DFT results

Calculations on orthorhombic Ni4B3 [Pnma] with r²SCAN yield a calculated band gap of 0.00 eV.

With r²SCAN, we obtain for Pt2ZrO4 [I41/a] a calculated band gap of 0.00 eV.

With GW (G₀W₀@r2SCAN), we obtain for trigonal AlSiCN [P3m1] a calculated band gap of 4.92 eV.

With HSE06, we obtain for tetragonal CdZnSb3As [P41] a calculated band gap of 1.14 eV.